Simulation summary

Crystal	System	Theory	Remark	Result
the gas-phase reaction S(OiPr)2 → S(OiPr) + OiPr	-	a collision-limit estimate on ωB97M-V//PBE0-D3(BJ)	not checked against measurements	log₁₀ of the upper-bound high-pressure-limit rate coefficient in s⁻¹ at 200 °C -9.5; log₁₀ of the upper-bound high-pressure-limit rate coefficient in s⁻¹ at 300 °C -4.3; log₁₀ of the upper-bound high-pressure-limit rate coefficient in s⁻¹ at 400 °C -0.6
gas-phase reaction TeCl(NHMe) → TeCl + NHMe	-	a collision-limit estimate on ωB97M-V//PBE0-D3(BJ)	not checked against measurements; spin-orbit coupling is treated only roughly	log₁₀ of the upper-bound high-pressure-limit rate coefficient in s⁻¹ at 200 °C -5.3; log₁₀ of the upper-bound high-pressure-limit rate coefficient in s⁻¹ at 300 °C -1.2; log₁₀ of the upper-bound high-pressure-limit rate coefficient in s⁻¹ at 400 °C 1.6
gas-phase reaction PbH2 → PbH + H	-	a collision-limit estimate on PBE0-D3(BJ)	not checked against measurements; spin-orbit coupling is treated only roughly	log₁₀ of the upper-bound high-pressure-limit rate coefficient in s⁻¹ at 200 °C -6.6; log₁₀ of the upper-bound high-pressure-limit rate coefficient in s⁻¹ at 300 °C -2.7; log₁₀ of the upper-bound high-pressure-limit rate coefficient in s⁻¹ at 400 °C 0.0
gas-phase reaction YCp3(SMe2) → YCp3 + Me2S	-	a collision-limit estimate on ωB97M-V//PBE0-D3(BJ)	not checked against measurements	log₁₀ of the upper-bound high-pressure-limit rate coefficient in s⁻¹ at 200 °C 10.9; log₁₀ of the upper-bound high-pressure-limit rate coefficient in s⁻¹ at 300 °C 12.1; log₁₀ of the upper-bound high-pressure-limit rate coefficient in s⁻¹ at 400 °C 13.0
gas-phase reaction SnMe3(OSiMe3) → SnMe3 + OSiMe3	-	a collision-limit estimate on ωB97M(2)//PBE0-D3(BJ)	not checked against measurements	log₁₀ of the upper-bound high-pressure-limit rate coefficient in s⁻¹ at 200 °C -28.3; log₁₀ of the upper-bound high-pressure-limit rate coefficient in s⁻¹ at 300 °C -20.0; log₁₀ of the upper-bound high-pressure-limit rate coefficient in s⁻¹ at 400 °C -14.1
gas-phase reaction BiPhCl2 → BiCl2 + Ph	-	a collision-limit estimate on r²SCAN-D4//PBE0-D3(BJ)	not checked against measurements	log₁₀ of the upper-bound high-pressure-limit rate coefficient in s⁻¹ at 200 °C -5.6; log₁₀ of the upper-bound high-pressure-limit rate coefficient in s⁻¹ at 300 °C -1.3; log₁₀ of the upper-bound high-pressure-limit rate coefficient in s⁻¹ at 400 °C 1.7
gas-phase reaction SiCl3(OSiH3) → SiCl2(OSiH3) + Cl	-	a collision-limit estimate on PBE0-D3(BJ)	not checked against measurements	log₁₀ of the upper-bound high-pressure-limit rate coefficient in s⁻¹ at 200 °C -32.8; log₁₀ of the upper-bound high-pressure-limit rate coefficient in s⁻¹ at 300 °C -24.1; log₁₀ of the upper-bound high-pressure-limit rate coefficient in s⁻¹ at 400 °C -17.9
the gas-phase reaction Ru(thd)2(CO)2 → Ru(thd)2(CO) + CO	thd: 2,2,6,6-tetramethyl-3,5-heptanedionato	a collision-limit estimate on r²SCAN-D4//PBE0-D3(BJ)	not checked against measurements	log₁₀ of the upper-bound high-pressure-limit rate coefficient in s⁻¹ at 200 °C -4.4; log₁₀ of the upper-bound high-pressure-limit rate coefficient in s⁻¹ at 300 °C -0.5; log₁₀ of the upper-bound high-pressure-limit rate coefficient in s⁻¹ at 400 °C 2.2
gas-phase reaction BiH3 → BiH2 + H	-	a collision-limit estimate on ωB97M-V//PBE0-D3(BJ)	not checked against measurements	log₁₀ of the upper-bound high-pressure-limit rate coefficient in s⁻¹ at 200 °C -10.1; log₁₀ of the upper-bound high-pressure-limit rate coefficient in s⁻¹ at 300 °C -5.5; log₁₀ of the upper-bound high-pressure-limit rate coefficient in s⁻¹ at 400 °C -2.2
gas-phase reaction BF3(OMe2) → BF3 + Me2O	-	a collision-limit estimate on ωB97M(2)//PBE0-D3(BJ)	not checked against measurements	log₁₀ of the upper-bound high-pressure-limit rate coefficient in s⁻¹ at 200 °C 11.4; log₁₀ of the upper-bound high-pressure-limit rate coefficient in s⁻¹ at 300 °C 12.5
gas-phase reaction Ag(hfac)(NMe3) → Ag(hfac) + NMe3	hfac: hexafluoroacetylacetonato	a collision-limit estimate on r²SCAN-D4//PBE0-D3(BJ)	not checked against measurements	log₁₀ of the upper-bound high-pressure-limit rate coefficient in s⁻¹ at 200 °C 4.4; log₁₀ of the upper-bound high-pressure-limit rate coefficient in s⁻¹ at 300 °C 6.8; log₁₀ of the upper-bound high-pressure-limit rate coefficient in s⁻¹ at 400 °C 8.6
gas-phase reaction Y(SMe)3 → Y(SMe)2 + SMe	-	a collision-limit estimate on ωB97M-V//PBE0-D3(BJ)	not checked against measurements	log₁₀ of the upper-bound high-pressure-limit rate coefficient in s⁻¹ at 200 °C -22.4; log₁₀ of the upper-bound high-pressure-limit rate coefficient in s⁻¹ at 300 °C -15.1; log₁₀ of the upper-bound high-pressure-limit rate coefficient in s⁻¹ at 400 °C -9.9
the gas-phase reaction SiH2(NHMe2) → SiH2 + HNMe2	-	a collision-limit estimate on PBE0-D3(BJ)	not checked against measurements	log₁₀ of the upper-bound high-pressure-limit rate coefficient in s⁻¹ at 200 °C 1.4; log₁₀ of the upper-bound high-pressure-limit rate coefficient in s⁻¹ at 300 °C 4.3; log₁₀ of the upper-bound high-pressure-limit rate coefficient in s⁻¹ at 400 °C 6.3
the gas-phase reaction Zr(tBu)4 → Zr(tBu)3 + tBu	-	a collision-limit estimate on r²SCAN-D4//PBE0-D3(BJ)	not checked against measurements	log₁₀ of the upper-bound high-pressure-limit rate coefficient in s⁻¹ at 200 °C -2.7; log₁₀ of the upper-bound high-pressure-limit rate coefficient in s⁻¹ at 300 °C 1.5; log₁₀ of the upper-bound high-pressure-limit rate coefficient in s⁻¹ at 400 °C 4.5
gas-phase reaction GaH2(OSiMe3) → GaH2 + OSiMe3	-	a collision-limit estimate on CCSD(T)//PBE0-D3(BJ)	not checked against measurements	log₁₀ of the upper-bound high-pressure-limit rate coefficient in s⁻¹ at 200 °C -34.2; log₁₀ of the upper-bound high-pressure-limit rate coefficient in s⁻¹ at 300 °C -25.0; log₁₀ of the upper-bound high-pressure-limit rate coefficient in s⁻¹ at 400 °C -18.6
gas-phase reaction WO2Cl2 → WOCl2 + O	-	a collision-limit estimate on ωB97M(2)//PBE0-D3(BJ)	not checked against measurements; a ground state's spin is unsure	log₁₀ of the upper-bound high-pressure-limit rate coefficient in s⁻¹ at 200 °C -58.1; log₁₀ of the upper-bound high-pressure-limit rate coefficient in s⁻¹ at 300 °C -44.8; log₁₀ of the upper-bound high-pressure-limit rate coefficient in s⁻¹ at 400 °C -35.5
gas-phase reaction IrCp(vtms)(CO) → IrCp(CO) + SiMe3(vinyl)	vtms: vinyltrimethylsilane	a collision-limit estimate on r²SCAN-D4//PBE0-D3(BJ)	not checked against measurements; a ground state's spin is unsure	log₁₀ of the upper-bound high-pressure-limit rate coefficient in s⁻¹ at 200 °C -6.6; log₁₀ of the upper-bound high-pressure-limit rate coefficient in s⁻¹ at 300 °C -1.7; log₁₀ of the upper-bound high-pressure-limit rate coefficient in s⁻¹ at 400 °C 1.6
the gas-phase reaction Ti(nPr)Cl3 → TiCl3 + nPr	-	a collision-limit estimate on PBE0-D3(BJ)	not checked against measurements	log₁₀ of the upper-bound high-pressure-limit rate coefficient in s⁻¹ at 200 °C -2.7; log₁₀ of the upper-bound high-pressure-limit rate coefficient in s⁻¹ at 300 °C 1.2; log₁₀ of the upper-bound high-pressure-limit rate coefficient in s⁻¹ at 400 °C 3.9
gas-phase reaction ScI2 → ScI + I	-	a collision-limit estimate on ωB97M-V//PBE0-D3(BJ)	not checked against measurements; spin-contaminated; a ground state's spin is unsure	log₁₀ of the upper-bound high-pressure-limit rate coefficient in s⁻¹ at 200 °C -23.1; log₁₀ of the upper-bound high-pressure-limit rate coefficient in s⁻¹ at 300 °C -16.4; log₁₀ of the upper-bound high-pressure-limit rate coefficient in s⁻¹ at 400 °C -11.8
gas-phase reaction GaCl3(NH3) → GaCl3 + NH3	-	a collision-limit estimate on ωB97M-V//PBE0-D3(BJ)	not checked against measurements	log₁₀ of the upper-bound high-pressure-limit rate coefficient in s⁻¹ at 200 °C 3.2; log₁₀ of the upper-bound high-pressure-limit rate coefficient in s⁻¹ at 300 °C 5.6; log₁₀ of the upper-bound high-pressure-limit rate coefficient in s⁻¹ at 400 °C 7.3
gas-phase reaction Hf(SiMe3)(OMe)3 → Hf(OMe)3 + SiMe3	-	a collision-limit estimate on PBE0-D3(BJ)	not checked against measurements	log₁₀ of the upper-bound high-pressure-limit rate coefficient in s⁻¹ at 200 °C -7.7; log₁₀ of the upper-bound high-pressure-limit rate coefficient in s⁻¹ at 300 °C -2.7; log₁₀ of the upper-bound high-pressure-limit rate coefficient in s⁻¹ at 400 °C 0.8
the gas-phase reaction InMe2(hfac) → InMe2 + hfac	hfac: hexafluoroacetylacetonato	a collision-limit estimate on ωB97M-V//PBE0-D3(BJ)	not checked against measurements	log₁₀ of the upper-bound high-pressure-limit rate coefficient in s⁻¹ at 200 °C -27.2; log₁₀ of the upper-bound high-pressure-limit rate coefficient in s⁻¹ at 300 °C -18.8; log₁₀ of the upper-bound high-pressure-limit rate coefficient in s⁻¹ at 400 °C -13.0
the gas-phase reaction AlBr3(NH2Me) → AlBr3 + MeNH2	-	a collision-limit estimate on PBE0-D3(BJ)	not checked against measurements	log₁₀ of the upper-bound high-pressure-limit rate coefficient in s⁻¹ at 200 °C -0.6; log₁₀ of the upper-bound high-pressure-limit rate coefficient in s⁻¹ at 300 °C 2.7; log₁₀ of the upper-bound high-pressure-limit rate coefficient in s⁻¹ at 400 °C 5.0
gas-phase reaction [AlCl2(OiPr)]2 → 2 AlCl2(OiPr)	-	a collision-limit estimate on CCSD(T)//PBE0-D3(BJ)	not checked against measurements	log₁₀ of the upper-bound high-pressure-limit rate coefficient in s⁻¹ at 200 °C -13.0; log₁₀ of the upper-bound high-pressure-limit rate coefficient in s⁻¹ at 300 °C -7.1; log₁₀ of the upper-bound high-pressure-limit rate coefficient in s⁻¹ at 400 °C -3.0
gas-phase reaction BCl2(NEtMe) → BCl(NEtMe) + Cl	-	a collision-limit estimate on PBE0-D3(BJ)	not checked against measurements	log₁₀ of the upper-bound high-pressure-limit rate coefficient in s⁻¹ at 200 °C -37.1; log₁₀ of the upper-bound high-pressure-limit rate coefficient in s⁻¹ at 300 °C -27.6; log₁₀ of the upper-bound high-pressure-limit rate coefficient in s⁻¹ at 400 °C -20.9
gas-phase reaction B(vinyl)Cl2 → BCl2 + vinyl	-	a collision-limit estimate on CCSD(T)//PBE0-D3(BJ)	not checked against measurements	log₁₀ of the upper-bound high-pressure-limit rate coefficient in s⁻¹ at 200 °C -34.0; log₁₀ of the upper-bound high-pressure-limit rate coefficient in s⁻¹ at 300 °C -24.8; log₁₀ of the upper-bound high-pressure-limit rate coefficient in s⁻¹ at 400 °C -18.2
gas-phase reaction Hf(allyl)(NMe2)3 → Hf(NMe2)3 + allyl	-	a collision-limit estimate on PBE0-D3(BJ)	not checked against measurements	log₁₀ of the upper-bound high-pressure-limit rate coefficient in s⁻¹ at 200 °C -10.7; log₁₀ of the upper-bound high-pressure-limit rate coefficient in s⁻¹ at 300 °C -5.5; log₁₀ of the upper-bound high-pressure-limit rate coefficient in s⁻¹ at 400 °C -1.8
gas-phase reaction GaMe2(GeH3) → GaMe2 + GeH3	-	a collision-limit estimate on PBE0-D3(BJ)	not checked against measurements	log₁₀ of the upper-bound high-pressure-limit rate coefficient in s⁻¹ at 200 °C -13.6; log₁₀ of the upper-bound high-pressure-limit rate coefficient in s⁻¹ at 300 °C -8.3; log₁₀ of the upper-bound high-pressure-limit rate coefficient in s⁻¹ at 400 °C -4.6
gas-phase reaction WCl5(NH2Me) → WCl5 + MeNH2	-	a collision-limit estimate on ωB97M(2)//PBE0-D3(BJ)	not checked against measurements; spin-orbit coupling is treated only roughly	log₁₀ of the upper-bound high-pressure-limit rate coefficient in s⁻¹ at 200 °C 3.3; log₁₀ of the upper-bound high-pressure-limit rate coefficient in s⁻¹ at 300 °C 5.9; log₁₀ of the upper-bound high-pressure-limit rate coefficient in s⁻¹ at 400 °C 7.7
gas-phase reaction SiCl3Br → SiCl2Br + Cl	-	a collision-limit estimate on CCSD(T)//PBE0-D3(BJ)	not checked against measurements	log₁₀ of the upper-bound high-pressure-limit rate coefficient in s⁻¹ at 200 °C -31.5; log₁₀ of the upper-bound high-pressure-limit rate coefficient in s⁻¹ at 300 °C -22.9; log₁₀ of the upper-bound high-pressure-limit rate coefficient in s⁻¹ at 400 °C -16.9
gas-phase reaction [SiCl2]2 → 2 SiCl2	-	a collision-limit estimate on r²SCAN-D4//PBE0-D3(BJ)	not checked against measurements	log₁₀ of the upper-bound high-pressure-limit rate coefficient in s⁻¹ at 200 °C 6.3; log₁₀ of the upper-bound high-pressure-limit rate coefficient in s⁻¹ at 300 °C 8.3; log₁₀ of the upper-bound high-pressure-limit rate coefficient in s⁻¹ at 400 °C 9.7
the gas-phase reaction ZnI2 → ZnI + I	-	a collision-limit estimate on CCSD(T)//PBE0-D3(BJ)	not checked against measurements	log₁₀ of the upper-bound high-pressure-limit rate coefficient in s⁻¹ at 200 °C -17.8; log₁₀ of the upper-bound high-pressure-limit rate coefficient in s⁻¹ at 300 °C -11.8; log₁₀ of the upper-bound high-pressure-limit rate coefficient in s⁻¹ at 400 °C -7.5